{"formula": "hydroxyl-covered monoclinic HfO2(-111) with OH densities of 2.3 nm⁻² (terminal) and 2.3 nm⁻² (bridging)", "case": "C atom (bonded to O and Cr, and to O of the surface) of intact adsorbed Cr(CO)6, adsorption density 0.76 nm⁻²", "xc": "HSE06 ΔSCF on r²SCAN+rVV10 geometries", "remark": "its lab check passed, but had no case like this; a bond of the surface opens; less sure, as electrons probably drifted into a level that the hole pulls down", "C 1s core-level binding energy (CLBE, from the surface's pre-adsorption vacuum level, aligned to one measured peak) [eV]": 292.62}
{"formula": "β-Si3N4(0001) surface with 6.0 OH and 6.0 NH groups per nm²", "case": "C atom (bonded to 3 H and In; one of 3 alike) of intact adsorbed InMe3, adsorption density 0.67 nm⁻²", "xc": "PBEsol ΔSCF on r²SCAN+rVV10 geometries", "remark": "its lab check passed, but had no case like this; the surface is metastable, as it has a lower form", "C 1s core-level binding energy (CLBE, from the surface's pre-adsorption vacuum level, aligned to one measured peak) [eV]": 288.84}
{"formula": "a-Al2O3 (7.2 OH/nm²)", "case": "C atom (in a molecule with no bond to the surface; bonded to H, 2 C and Ru; C-C 1.41 to 1.42 Å, C-Ru 2.25 Å; one of 6 alike) of intact adsorbed (benzene)(1,3-cyclohexadiene)ruthenium, adsorption density 0.90 nm⁻²", "xc": "HSE06 ΔSCF on r²SCAN+rVV10 geometries", "remark": "its lab check passed, but had no case like this; one small patch, and a learned potential made the glass; the surface is metastable, as it has a lower form", "C 1s core-level binding energy (CLBE, from the surface's pre-adsorption vacuum level, aligned to one measured peak) [eV]": 289.94}
{"formula": "bare W(110) slab", "case": "C atom (bonded to H and 2 C, and to 2 W of the surface; C-C 1.45 to 1.47 Å, C-surface W 2.37 to 2.52 Å) of intact adsorbed benzotriazole, adsorption density 0.88 nm⁻²", "xc": "r²SCAN ΔSCF on r²SCAN+rVV10 geometries", "remark": "its lab check passed, but had no case like this", "C 1s binding energy (referenced to the Fermi level, calibrated to one measured line) [eV]": 284.92}
{"formula": "α-cristobalite SiO2(101) with 4.9 single silanols per nm²", "case": "C atom (in C5H7CuO2; bonded to O and 2 C; one of 2 alike) of the adsorbed product of the step O-H* + Cu(acac)2 → O-Cu(acac)* + Hacac, coverage 0.61 per nm²", "xc": "HSE06 ΔSCF on r²SCAN+rVV10 geometries", "remark": "its lab check passed, but had no case like this; the product may have lower forms", "C 1s core-level binding energy (CLBE, from the surface's pre-adsorption vacuum level, aligned to one measured peak) [eV]": 293.16}
{"formula": "Si(100)-(2×1), with one OH and one H on each dimer, and every OH on the same side of the row", "case": "C atom (in a molecule with no bond to the surface; bonded to H and 2 N; C-N 1.32 to 1.35 Å) of intact adsorbed 1,2,4-triazole, coverage 0.85 per nm²", "xc": "PBEsol ΔSCF on r²SCAN+rVV10 geometries", "remark": "the surface is metastable, as it has a lower form", "C 1s core-level binding energy (CLBE, from the surface's pre-adsorption vacuum level, aligned to one measured peak) [eV]": 291.01}
{"formula": "bare Cu(111)", "case": "C atom (in C4H12N2Ti; bonded to 3 H and N; C-N 1.45 Å) of the adsorbed product of the step Ti(NMe2)3* → Ti(NMe2)2* + NMe2* (earlier: Ti(NMe2)4 dissociates at its bond to NMe2), coverage 1.14 per nm²", "xc": "r²SCAN ΔSCF on r²SCAN+rVV10 geometries", "remark": "its lab check passed, but had no case like this; the product may have lower forms", "C 1s binding energy (referenced to the Fermi level, calibrated to one measured line) [eV]": 285.99}
{"formula": "wurtzite ZnO(10-10) fluorinated to 11.9 F/nm²", "case": "C atom (bonded to 2 H, C and S) of intact adsorbed EtSH, adsorption density 0.75 nm⁻²", "xc": "r²SCAN ΔSCF on r²SCAN+rVV10 geometries", "remark": "its lab check passed, but had no case like this; the surface is metastable, as it has a lower form; a bond of the surface opens", "C 1s core-level binding energy (CLBE, from the surface's pre-adsorption vacuum level, aligned to one measured peak) [eV]": 292.34}
{"formula": "AlN(0001) surface with three F atoms per four surface Al atoms", "case": "C atom (bonded to H and 2 C) of intact adsorbed acetylacetone (enol), adsorption density 1.00 nm⁻²", "xc": "PBEsol ΔSCF on r²SCAN+rVV10 geometries", "remark": "its lab check passed, but had no case like this; the slab has an unscreened polarization field; the slab's own field lowers the top's lines by roughly 0.55 eV against the substrate's; a bond of the surface opens", "C 1s core-level binding energy (CLBE, from the surface's pre-adsorption vacuum level, aligned to one measured peak) [eV]": 290.92}
{"formula": "bare Ru(0001) slab", "case": "C atom (bonded to 3 H and C; one of 2 alike) of intact adsorbed HNEt2, adsorption density 0.99 nm⁻²", "xc": "PBEsol ΔSCF on r²SCAN+rVV10 geometries", "remark": "its lab check passed, but had no case like this", "C 1s binding energy (referenced to the Fermi level, calibrated to one measured line) [eV]": 284.59}